- half-monolayer (2×1) phase of O in triply coordinated sites on Mo(110), surface Mo atom (bonded to O and 10 Mo, and to C of the adsorbate; 1.1 Å below the adsorbate-free surface's top heavy atom; one of 3 alike) beside intact adsorbed C2H4, surface coverage 0.89 nm⁻²: r2SCAN+rVV10 (remark: a bond of the surface opens) bond length Mo-O 2.05 Å, shortest bond length Mo-Mo 2.58 Å, longest bond length Mo-Mo 3.22 Å, bond length Mo-C (to the adsorbate) 2.48 Å